Computed values

With r2SCAN meta-GGA, we obtain for the (110) surface of Gd2Fe3Ni7 [Cmmm, No. 65] a surface energy of 1.90 J/m2.

Calculations on the (110) surface of BaCa3Sc2Ta2O12 [Pn-3] with r2SCAN meta-GGA yield a surface energy of 1.39 J/m2.

Calculations on the (111) surface of ScZn3 [Pm-3m, No. 221] with r2SCAN meta-GGA yield a surface energy of 1.08 J/m2.

With r2SCAN meta-GGA, we obtain for the (110) surface of PdPtSe2 [P42/m] a surface energy of 0.84 J/m2.

Calculations on the (301) surface of AgGaSiS4 [I-4, No. 82] with r2SCAN meta-GGA yield a surface energy of 0.51 J/m2.

With r2SCAN+rVV10, we obtain for the (110) surface of ZrF4·3H2O [P-1] a surface energy of 0.37 J/m2.

With r2SCAN meta-GGA, we obtain for the (331) surface of half-Heusler ZrNiBi (no spin) a surface energy of 0.93 J/m2.

Calculations on the (310) surface of FePt2TaO8 [Immm, No. 71] with r2SCAN+U (remark: may be polar) yield a surface energy of 1.47 J/m2.

Calculations on the (011) surface of MnGeO4 [P21/c, No. 14] with r2SCAN meta-GGA yield a surface energy of 1.16 J/m2.

With r2SCAN+rVV10, we obtain for the (112) surface of ZrTiO4 [I41/a, No. 88] a surface energy of 1.51 J/m2.

Calculations on the (110) surface of ReO3-type FeF3 [Pm-3m, No. 221] with r2SCAN+U (remark: may be polar) yield a surface energy of 1.66 J/m2.

With r2SCAN meta-GGA, we obtain for the (10-1) surface of monoclinic Sr2CaWO6 a surface energy of 1.19 J/m2.

With r2SCAN+rVV10, we obtain for the (114) surface of GaSbS4 [I-4] (remark: may be polar) a surface energy of 0.46 J/m2.

With r2SCAN meta-GGA, we obtain for the (010) surface of Sc4GaO [Cmcm, No. 63] a surface energy of 1.12 J/m2.

With r2SCAN meta-GGA, we obtain for the (116) surface of La2MoO6 [I-42m] (remark: perhaps lowered by a distortion) a surface energy of 0.65 J/m2.

With r2SCAN meta-GGA, we obtain for the (0001) surface of CsAu2Zn [R-3m] a surface energy of 0.29 J/m2.

With r2SCAN+rVV10, we obtain for the (01-1) surface of Ba4ZnGaN4 [P-1, No. 2] a surface energy of 0.56 J/m2.

With r2SCAN meta-GGA, we obtain for the (110) surface of Ba2LaLuGa2O8 [P21, No. 4] a surface energy of 1.10 J/m2.

With r2SCAN+rVV10, we obtain for the (0001) surface of NaNbTe2 [P63/mmc] a surface energy of 0.65 J/m2.

Calculations on the (331) surface of Y2Ni2O7 [Fd-3m, No. 227] (no spin) with r2SCAN+U (remark: may be polar) yield a surface energy of 1.54 J/m2.

With r2SCAN meta-GGA, we obtain for the (110) surface of Sc2C3 [I-43d, No. 220] a surface energy of 1.11 J/m2.

Calculations on the (121) surface of AgAlSnSe4 [I-4] with r2SCAN+rVV10 yield a surface energy of 0.59 J/m2.

With r2SCAN meta-GGA, we obtain for the (201) surface of Ag5InSn [C2/c] a surface energy of 0.80 J/m2.

With r2SCAN meta-GGA, we obtain for the (100) surface of K2Ba2TeO6 [C2/c, No. 15] a surface energy of 0.57 J/m2.

With r2SCAN meta-GGA, we obtain for the (116) surface of Cd5GeAs2S4 [P-4m2, No. 115] a surface energy of 0.44 J/m2.

Calculations on the (110) surface of K2Cu3Se3 [Cmc21, No. 36] with r2SCAN+rVV10 yield a surface energy of 0.35 J/m2.

Calculations on the (0001) surface of Ga5Al7O16 [R3m, No. 160] with r2SCAN meta-GGA (remark: may be polar) yield a surface energy of 0.93 J/m2.

Calculations on the (105) surface of Cs2Au [I4/mmm] with r2SCAN+rVV10 yield a surface energy of 0.17 J/m2.

Calculations on the (11-1) surface of LaInBiSb [P21/m, No. 11] with r2SCAN+rVV10 (remark: perhaps lowered by a distortion) yield a surface energy of 0.75 J/m2.

With r2SCAN meta-GGA, we obtain for the (210) surface of Zn10PbSn [I41/amd, No. 141] (remark: perhaps lowered by a distortion) a surface energy of 0.45 J/m2.

Calculations on the (001) surface of InAl2Sb3 [P-4m2] with r2SCAN+rVV10 yield a surface energy of 0.74 J/m2.

With r2SCAN meta-GGA, we obtain for the (112) surface of GaAlSb2 [P-4m2, No. 115] a surface energy of 0.61 J/m2.